First-principles data

Ir2NiLa [No. 166] / DFT-r2SCAN / states at the Fermi level 0.65 per eV per atom
SbI3Br2Cl6 [No. 2] / r²SCAN+rVV10 / hole mass (at 4° from [110]) 1.3 m_e / hole mass (at 14° from [1−10]) 5.9 m_e / hole mass (at 14° from the normal to the ab plane) 12 m_e
TaYb2NaO6 [No. 31] / DFT-r2SCAN / nearest neighbours (Ta–O) 1.95 Å / nearest neighbours (Na–O) 2.13 Å / nearest neighbours (Yb–O) 2.19 Å
Ir5Ta4Sb5 [No. 82] / DFT-r2SCAN / elastic constant (C11) 254 GPa / elastic constant (C12) 128 GPa / elastic constant (C13) 135 GPa / elastic constant (C33) 256 GPa / elastic constant (C44) 80.8 GPa / elastic constant (C66) 68.2 GPa
Al5Fe2Zr4 [No. 10] / DFT-r2SCAN / plasma frequency 3.09 eV / rms Fermi velocity 3.71 ×10⁵ m/s / resistivity times mean free path 20.3 ×10⁻¹⁶ Ω m² / lowest plasma frequency 2.57 eV / highest plasma frequency 3.75 eV / resistivity times mean free path along best axis 14.5 ×10⁻¹⁶ Ω m²
MnBeTlS3 [No. 63] / DFT-r2SCAN / energy above hull 28 meV/atom / cohesive energy 3.87 eV/atom / density 4.93 g/cm³ / formation energy with spin-orbit coupling -0.844 eV/atom
CaIn2Ga4 [Cmcm] / DFT-r2SCAN / interband ε2 (0.5 eV) 32 / interband ε2 (0.75 eV) 16 / interband ε2 (1 eV) 27 / interband ε2 (1.25 eV) 39 / interband ε2 (1.5 eV) 43 / interband ε2 (2 eV) 37
LuLiRb2Sb2 [No. 72] / r²SCAN+rVV10 / volume 35.5 Å³/atom
PtBa2O3 [No. 71] / r²SCAN shifted to the HSE06 gap / refractive index at 589 nm (along a) 2.28 / refractive index at 589 nm (along b) 2.50 / refractive index at 589 nm (along c) 2.41
SnCu5Pt6 [No. 71] / DFT-r2SCAN / energy of formation -0.26 eV/atom
Pu3ScCs2O12 [No. 166] / r²SCAN shifted to the HSE06 gap / refractive index at long wavelengths 2.16 / electronic permittivity 4.65 / refractive index at 589 nm 2.33 / birefringence at long wavelengths 0.156 / birefringence at 589 nm 0.353 / onset of direct absorption at 1 per μm 2.56 eV
NaYGeCl6 [P-31c] / r²SCAN+rVV10 / distance to the next valence band 0.00 eV
IrTi3Zr2 [No. 166] / DFT-r2SCAN / elastic constant (C11) 217 GPa / elastic constant (C12) 84.6 GPa / elastic constant (C13) 109 GPa / elastic constant (C33) 244 GPa / elastic constant (C44) 52.4 GPa / elastic constant (C14) 15.2 GPa
BaPtZn3 [Cmcm] / DFT-r2SCAN / reflectance (450 nm) 43 % / reflectance (550 nm) 57 % / reflectance (633 nm) 65 % / reflectance (650 nm) 65 %
ZrSnF6 [Cmme] / r²SCAN+rVV10 / energy of formation -3.47 eV/atom
Al4NbY [No. 216] / DFT-r2SCAN / states at the Fermi level per eV per atom of its element (Y 4d) 0.092 / states at the Fermi level per eV per atom of its element (Nb 4d) 0.33 / states at the Fermi level per eV per atom of its element (Al 3p) 0.017